r²SCAN run on amorphous 5:1:6 indium-gallium-zinc oxide, In atom (bonded to 5 O; 2.55 Å from the defect) at interstitial H (charge +1; as a hydroxyl; nearest metals Zn at 2.4 Å, In at 2.5 Å, In at 2.6 Å, In at 2.7 Å and In at 3.0 Å) (remark: such values missed their lab check, which had only other elements; a learned potential made the glass; the structure isn't a minimum in HSE06) finished: ¹¹⁵In nuclear quadrupole coupling constant (C_Q) = -207 MHz, asymmetry ηQ of the quadrupole coupling tensor = 0.89
harmonic transition-state theory on RPBE//rev-vdW-DF2 run on H abstraction from adsorbed AlH₃(N(CH₃)₃) to give adsorbed AlH₂(N(CH₃)₃) and adsorbed H on Mo(110) with 8.0 Cl nm⁻² preadsorbed, 1.12 nm² cell (remark: the layer rearranges into a higher form than its reference, and a lower one may exist; it may split as it lands; the barrier may be too high, as the path starts above the reactants' lowest state; the saddle has no imaginary mode on a rigid slab; may be too fast, as any rise to the separated fragments isn't counted) finished: log10 k_fwd (s⁻¹) at 200 °C = 8.9, log10 k_fwd (s⁻¹) at 300 °C = 9.6, log10 k_fwd (s⁻¹) at 400 °C = 10.1
r2SCAN with half a core hole run on amorphous In-Ga-Zn oxide (In:Ga:Zn = 3:1:1), O atom (neighbours Zn at 1.87 Å (which has 4 O), Ga at 1.92 Å (6 O), In at 2.03 Å (6 O)), defect-free, quenched sample 8, 1 eV broadening, energy scale calibrated to ZnO's measured peak (remark: not checked against measurements; a learned potential made the glass) finished: oxygen K-edge photoabsorption cross section at peak 1 of 4 = 0.83 Mb, oxygen K-edge photoabsorption cross section at peak 2 of 4 = 0.94 Mb, O K-edge XANES intensity at the top of peak 3 of 4 (as a cross section) = 1.16 Mb, O K-edge XAS intensity at the top of peak 4 of 4 (as a cross section) = 0.38 Mb
GGA-PBEsol run on rock-salt MgO with 1 Ga for Mg and 1 Li for Mg in 16 formula units, lowest arrangement found, stress-free, space group I4/mmm, pseudocubic axes a ≤ b ≤ c, single domain at 0 K and fixed strain (remark: not checked against measurements; r2SCAN+rVV10 misses the rise in permittivity seen in real (Be,Mg)O films) finished: secant permittivity along b between ±1 MV/cm = 11.2, b-axis polarization induced by an electric field of 1 MV/cm = 0.90 μC/cm², b-axis energy storage density (ESD) at 1 MV/cm = 0.45 J/cm³
TASK run on F-decorated V_O near the interface between the (001) face of monoclinic HfO₂ and amorphous SiO₂, 0.7 Å into the monoclinic HfO2 from interface 1 (remark: one site in one model; a metastable level in HSE06; its rebonding leaves an atom further out short of a bond; the same calculation in HSE06 missed its lab check) finished: trap energy above the monoclinic HfO₂ valence band, +1/0 transition = 4.56 eV, trap energy above the monoclinic HfO₂ valence band, 0/-1 transition = 4.54 eV
r2SCAN+rVV10 run on Au_5 cluster on TiN(111) with F at 100% of the next-layer N sites, lowest form found, unreacted with the surface (remark: this method missed its lab check; the intact adatom is only metastable; a larger cell may hold a lower, longer shape; rests on an intact structure that is metastable against reacting with the surface; an idealized termination) finished: dissociation energy for loss of one atom as an isolated adatom = 2.31 eV
r2SCAN+rVV10 run on shorted FeCAP made of (001)-oriented Pca21 ZrO₂ and Mo(110) electrodes, 8 cation planes thick, bcc Mo strained to fit the film, abrupt single-domain model, polarization counted from cubic fluorite, with 1/2 F added for each outermost cation at its top interface, polarized away from the top interface, planes counted from the interface that the polarization points away from (remark: not checked against measurements) finished: PDOS of cation plane 1 at the Fermi level = 0.053 per eV per cation, PDOS of cation plane 2 at the Fermi level = 0.0027 per eV per cation, PDOS of cation plane 3 at the Fermi level = 0.00015 per eV per cation, PDOS of cation plane 4 at the Fermi level = 1.7e-05 per eV per cation, PDOS of cation plane 5 at the Fermi level = 4.6e-05 per eV per cation, PDOS of cation plane 6 at the Fermi level = 0.00063 per eV per cation
RPBE//rev-vdW-DF2 run on the reaction SiHCl3* → SiHCl2* + Cl* on Si-terminated tetragonal WSi2(112) precovered with 6.4 Br per nm², 1.24 nm² cell (remark: the surface itself rearranges; the layer has a lower arrangement that the search missed; the barrier may be too high, as the path starts above the reactants' lowest state; the layer rearranges into a higher form than its reference, and a lower one may exist; the reactant is unbound in this method, so this means little) finished: transition-state energy relative to the adsorbed reactant = 3.30 eV
PBEsol on r2SCAN geometries run on fluorinated m-ZrO₂ (001) with bridging F at 7.5 per nm², recoil ejection of ZrF from the surface, kick along the outward normal to the group ZrF as a whole with ligands that it shared with its neighbours, which has 4 Zr-O, 1 Zr-F and 1 F-Zr bonds to the surface and whose Zr lies 1.14 Å below the highest atom, 1.07 nm² cell at 0 K (remark: not checked against measurements) finished: E_removal (neutral ZrF to infinite separation, unrelaxed) = 20.19 eV
GGA-PBEsol run on O diffusion in bulk Ru (remark: the same calculation in r2SCAN missed its lab check) finished: migration barrier of interstitial O = 1.04 eV
HISS run on near-interface Ga dangling bond with three N back-bonds at SiO₂ on both polar faces of Al₀.₂₅Ga₀.₇₅N, 0.6 Å into the Al0.25Ga0.75N from interface 1, the metal face, (0001), of Al0.25Ga0.75N against SiO2, total charge 0, reaction: among the atoms of Ga• + HCl, a step that breaks Ga-Cl, Ga-H, Ga-O and Cl-H and forms Al-Cl and O-H (remark: one path at one site in one model; not checked against measurements) finished: EIS relative to neutral DB + HCl(g) = -0.29 eV, relative energy of the final state (zero: separated neutral dangling bond and HCl gas molecule) = -1.28 eV
r²SCAN run on amorphous indium gallium oxide with an atomic In:Ga ratio of 1:2, Ga atom (bonded to 4 O; 3.99 Å from the defect) at interstitial H (charge -1; as a hydroxyl; nearest metals Ga at 2.4 Å, In at 2.6 Å, Ga at 2.7 Å, Ga at 2.8 Å and Ga at 3.1 Å) (remark: such values missed their lab check; a learned potential made the glass; metals trap two of the electrons, and in HSE06 such forms are almost never as stable as charge +1; includes a lasting rearrangement of the glass) finished: NQCC C_Q for Ga-71 = 22.9 MHz, asymmetry ηQ of the quadrupole coupling tensor = 0.83
r2SCAN+rVV10 run on (0001) surface of β-Si₃N₄ terminated by Cl (6.0 nm⁻²) and NH (6.0 nm⁻²), etch step (*N)2(*NH)SiCl + HF(g) + HF(g) → (*N)2SiClF + *NH2 + HF(g) (HF breaking the Si-N back bond (to *NH), with a second HF as the proton's relay), 1.50 nm² cell (remark: not checked against measurements) finished: co-adsorption energy of the two reactant molecules (negative if bound) = -0.59 eV
r2SCAN+rVV10 on rescaled rev-vdW-DF2 geometries run on outward diffusion of S at the W(100) surface, 1.2 S atoms/nm², from its most stable site 2.15 to 4.3 Å deep to that on the surface (remark: not checked against measurements; a host atom moved far off its site; the saddle leads to a state with a displaced host atom; not the effective barrier, as the route passes a lower minimum that would trap the atom) finished: energy of the saddle point relative to the starting site, without zero-point energy = 0.62 eV
r2SCAN+rVV10 on rev-vdW-DF2 geometries run on bare rutile GeO₂(110), ordered monolayer of the phosphonic acid C18H39O3P (R-PO(OH)2 → RPO3H* + H*, R = octadecyl, H* on a surface anion) (remark: not checked against measurements; sensitive to the slab's thickness; a small difference, which magnifies errors; at one density or more, not every molecule is bonded to the surface; at one density or more, protons moved, so the layer isn't quite the equation's product) finished: reaction energy ΔEr per molecule inserted into the monolayer (from 3.74 to 4.20 molecules/nm², negative if downhill) = -2.2 eV
PBEsol on r2SCAN geometries run on amorphous SiO₂ capacitor with Mo(110) electrodes and 1.8 excess O atoms per nm², Mg on Si's site (3.2 Å into the amorphous SiO2 from the electrode's outer plane; nearest its centre are Mg at 0.0 Å, O at 1.8 Å and O at 2.0 Å) in a stack (remark: atoms' shifts narrowly missed their lab check; one small model of the interface; the stack has a lower, rebuilt form; includes a wider rearrangement of the stack) finished: defect-induced initial-state O 1s CLS of a single atom at 1.8 Å from the centre of the defect = -1.42 eV, defect-induced O 1s core-level binding energy shift (initial-state approximation, single atom at 2.0 Å from the defect centre, lower-valued of 2 groups there) = 0.15 eV, initial-state O 1s BE shift due to the defect for the atom with the higher of 2 distinct values 2.0 Å from its center = 0.23 eV, defect-induced initial-state Si 2p CLS of a single atom at 2.9 Å from the centre of the defect = -0.17 eV, defect-induced initial-state Si 2p CLS of a single atom at 3.0 Å from the centre of the defect = -0.74 eV, defect-induced initial-state O 1s CLS of a single atom at 3.1 Å from the centre of the defect = 0.17 eV
ωB97M-V//ωB97X-D3(BJ) run on gas-phase dissociation MoCl5(OSiMe3)⁺ → MoCl5⁺ + OSiMe3 (remark: not checked against measurements; the ion is at best metastable) finished: ΔE_diss(0 K) = 2.56 eV
optB88-vdW//rev-vdW-DF2 run on the reaction Rh(cyclo[CCHCHCHCH])(cod)* → Rh(cod)* + cyclo[CCHCHCHCH]* on Rh(100), cod: 1,5-cyclooctadiene (remark: the same calculation in rev-vdW-DF2 missed its lab check; an adsorbate's ring lies on the surface, and has nearly left its metal) finished: transition-state energy relative to the adsorbed reactant = 0.56 eV
r²SCAN run on AlSc in Pm-3m, No. 221, unsupported (111) film with a thickness of 0.49 nm, made, 5 atomic layers, both faces Al-terminated, 300 K, current along [10-1], by projection on atomic spheres (remark: partly reconstructed from the ideal cut; magnetic here, unlike the bulk, perhaps spuriously; functionals differ widely on its moments) finished: fraction of the ballistic conductance carried by layer 1 from the top (Al) = 6.7 %, fraction of the ballistic conductance carried by layer 2 from the top (Sc) = 41.6 %, fraction of the ballistic conductance carried by layer 3 from the top (Al) = 3.4 %
r²SCAN run on GaP in F-43m, interstitial Ni at the Ga core of the Lomer edge dislocation, Burgers vector 1/2⟨110⟩, line along ⟨110⟩, glide plane (001), core structure: 5/7 ring, one defect per 15.4 Å of line (remark: this method missed its lab check in Si; includes the potential of a charged line, which depends on the cell; the crystal between the cell's cores is strongly sheared) finished: defect–dislocation interaction energy, attraction counted as positive, Fermi energy 0.34 eV above the valence band edge = 0.80 eV, defect–dislocation interaction energy, attraction counted as positive, Fermi energy 1.14 eV above the valence band edge = 0.70 eV
r²SCAN run on diamond-cubic germanium, (Fᵢ + V_{Ge}) complex, at the measured lattice, charge -1, C1 but nearly Cs symmetry, atom: the defect's F, with 1 Ge as neighbours (remark: the ground state's spin is unsure; a nearby empty level may soften the modes too much; another spin is lower in r2SCAN) finished: largest principal self-force constant with all other atoms frozen = 18.7 eV/Å², self-force constant along the middle principal axis with the rest of the lattice frozen = 0.88 eV/Å², smallest eigenvalue of the on-site force-constant matrix with all other atoms held fixed = 0.74 eV/Å²
r2SCAN on r2SCAN+rVV10 geometries run on α-cristobalite SiO₂(101) with 4.9 Si-H groups per nm², reacted acetic acid (turned into C2H5O2 (with H from the slab, on Si)), coverage 0.61 per nm² (remark: other products may be lower) finished: E_vac(with adsorbate) − E_vac(without adsorbate) = -0.19 eV
PBEsol on r2SCAN geometries run on rhodium monosilicide in Pnma, No. 62, diffusion of interstitial Cr, axes b < a < c (remark: not checked against measurements) finished: diffusion barrier along [010] = 1.04 eV, activation energy for migration within the (100) plane = 1.32 eV, migration barrier in all three dimensions = 1.68 eV, transition-state solution energy of Cr, highest saddle, vs. elemental bulk Cr = 4.51 eV
HSE run on α-aluminium oxide, (Ga_{Al} + C_{O}) complex, charge +3, spin 1/2, about C1 symmetry, nucleus: O with 3 Al at 1.84 to 1.96 Å and 1 Ga at 1.91 Å, 2.58 Å from the atom with the most spin finished: local p-channel spin population (PAW-sphere projection) = 0.041 electrons
transition-state theory on r2SCAN+rVV10 with PBEsol's prefactor run on isolated Ag adatom at the A-type step (square microfacet) of Pd(111) (remark: this method missed its lab check on barriers; the slab's magnetism may be an artefact) finished: step-down hop rate per path at 25 °C = 11000 s⁻¹, step-down hop rate per path at 100 °C = 470000 s⁻¹, step-down hop rate per path at 250 °C = 3.5e+07 s⁻¹, step-down hop rate per path at 400 °C = 3.7e+08 s⁻¹
PBEsol on r2SCAN geometries run on Ta2C in P-3m1, In on Ta's site, rich limits set by the pure elements or spontaneous vacancies, ignoring other compounds (remark: not checked against measurements) finished: dissolution energy of In from bulk In (Ta-rich) = 3.33 eV, dissolution energy of In from bulk In (C-rich) = 2.33 eV
PBEsol (partly with r2SCAN force constants) + T-matrix run on 4H-carborundum in P6₃mc, No. 186, Pb_{Si} defect, 4H polytype, hexagonal (h) Si site, neutral (remark: not checked against measurements; from a small supercell, whose images affect the defect strongly) finished: lowest frequency of resonant phonon scattering, identified from phase shifts, sharp or broad = 3.3 THz
rev-vdW-DF2 run on pristine (111) facet of Ag, ordered monolayer of the phosphonic acid C6H2F5O3P (R-PO(OH)2 → RPO3H* + ½ H2, R = pentafluorophenyl) (remark: not checked against measurements; a small difference, which magnifies errors) finished: reaction energy ΔEr per molecule inserted into the monolayer (from 2.78 to 3.47 molecules/nm², negative if downhill) = -1.9 eV, reaction energy ΔEr per molecule inserted into the monolayer (from 3.47 to 3.97 molecules/nm², negative if downhill) = -1.6 eV
ωB97X-D3(BJ) run on the transition state of the gas-phase protolysis Hf(CH3O)2(OH)2 + H2O → Hf(CH3O)(OH)3 + CH3OH, singlet path finished: magnitude of the imaginary wavenumber = 799 1/cm, net Hirshfeld charge on the first reactant moiety = 0.03 e
r2SCAN+rVV10//rev-vdW-DF2 run on Co(CO)2 adsorbed on Al/Co-terminated CoAl(110) precovered with 6.6 Al(CH3) per nm², 0.91 nm² cell (remark: the same calculation in rev-vdW-DF2 missed its lab check on clean surfaces; the layer rearranges into a higher form than its reference, and a lower one may exist; an adsorbed state may be short-lived; the slab's lower magnetic state isn't used) finished: energy of formation from Co(s), CH₄(g), H₂O(g) and H₂(g) = 3.03 eV
r2SCAN+rVV10 run on SrO-terminated tetragonal SrTiO₃(001), initially bare, with 2.5 O per nm² each replaced by 2 Cl, removal of one surface atom as SrCl2(g), 1.21 nm² cell (remark: not checked against measurements; a rebuilt layer, which a real surface needn't reach; an upper bound) finished: ΔE_rem (minimum over sites found, any ligands supplied by the surface) = 3.80 eV
transition-state theory on RPBE//r2SCAN+rVV10 run on otherwise adsorbate-free InAs(110) surface, reaction CH3* + H* → CH4(g) (recombinative desorption) at two bonded surface atoms (In-CH3 and As-H), 1.57 nm² cell (remark: r2SCAN+rVV10 missed its lab check on barriers) finished: log10(k/s⁻¹) at 400 °C = 2.3, log10(k/s⁻¹) at 550 °C = 4.2, log10(k/s⁻¹) at 700 °C = 5.6